Computed values

compound	symmetry	case	method	remark	result
4H-SiC	P6$_3$mc, no. 186	defect pair of arsenic replacing silicon and chlorine replacing carbon, in its lowest form at each charge	r2SCAN	not checked against measurements	minimum principal component of the elastic dipole tensor, charge state +1, Fermi level at the valence band maximum (positive for expansion) 22.1 eV; intermediate principal component of the defect elastic dipole in charge state +1, Fermi energy at the valence-band maximum, positive for a defect that expands the host 22.1 eV; largest elastic dipole eigenvalue at charge +1, Fermi energy at the valence-band maximum (positive if the lattice expands) 24.8 eV
HfOF$_2$ in amorphous form	-	ligand transfer F* + Sn(acac)2 → acac* + SnF(acac), which hands acac to a top Hf atom (originally bonded to 6 F), 1.39 nm² cell	ωB97M-V//r2SCAN+rVV10	not checked against measurements; one site of one small amorphous model	most strongly bound state energy found, relative to the isolated reactants -3.14 eV; ΔE$_{reaction}$, most strongly bound state found to noninteracting products 2.25 eV
amorphous ternary oxide containing indium and zinc in a mole ratio of 2 to 1	-	O atom (bonded to 3 In at 2.06 to 2.13 Å), defect-free, quenched sample 8	r2SCAN	such values missed their lab check; a learned potential made the glass	¹⁷O C_Q 3.84 MHz; EFG asymmetry parameter η 0.33
diffusion of the pair of substitutional O and a vacancy on N sites along the (10-12) twin boundary in WC-type TaN	-	-	r2SCAN	not checked against measurements; not relaxed in its magnetic state	migration activation energy E$_a$,m parallel to [1$\bar{2}$10] 3.53 eV; lowest-direction migration energy relative to bulk -0.55 eV; migration barrier in the easiest direction minus the bulk's, plus the segregation energy -3.66 eV
a Ga dangling bond (backed by two As and one O) near the interface of Al2O3 on cation-terminated In0.5Ga0.5As(001)	-	0.5 Å into the In0.5Ga0.5As from interface 1, the upper cation-terminated (001) face of In0.5Ga0.5As against Al2O3, total charge 0, reaction: Ga-H + HF → Ga-F + H2	r2SCAN + transition-state theory with a kT/h prefactor	one path at one site in one model; not checked against measurements	log10 k$_f$ (k$_f$ in s⁻¹, ZPE-corrected) at 125 °C 9.1; log10 k$_f$ (k$_f$ in s⁻¹, ZPE-corrected) at 400 °C 10.9; decadic logarithm of the ZPVE-corrected rate constant of the reverse reaction in s⁻¹ at 125 °C 0.1; decadic logarithm of the ZPVE-corrected rate constant of the reverse reaction in s⁻¹ at 400 °C 5.5
baddeleyite (ZrO$_2$)	-	defect pair of silicon replacing zirconium and titanium replacing zirconium, charge -1, spin 1/2, about C1 symmetry, nucleus: O with 1 Si at 1.65 Å, 1 Ti at 2.03 Å and 1 Zr at 2.10 Å, 2.03 Å from the atom with the most spin	HSE06	-	smallest-magnitude principal value of the ¹⁷O hyperfine tensor 0.54 MHz; principal component of A(¹⁷O) with the second-largest magnitude 3.56 MHz; ¹⁷O principal hyperfine coupling constant (largest in magnitude) 3.96 MHz; core-polarization contribution to the ¹⁷O isotropic hyperfine coupling constant -0.39 MHz
O-site N near the a-Al$_2$O$_3$/a-InGaZn$_4$O$_7$ interface	-	2.3 Å into the amorphous Al2O3 from interface 1, at a site bonded to 4 Al, Fermi level at the VBM of amorphous InGaZn4O7, against N2 molecules and O2 molecules	r2SCAN	one site in one model; includes a wider rearrangement of the stack; not converged with the cell's size; its depth differs with its charge; not checked against measurements	defect formation energy in charge state +2 4.09 eV
surface dissociation step CH$_3$* + * → CH$_2$* + H* on Co/Si-terminated CoSi$_2$(110)	-	-	RPBE//rev-vdW-DF2	not checked against measurements	reaction energy for separately adsorbed reactants and products 0.07 eV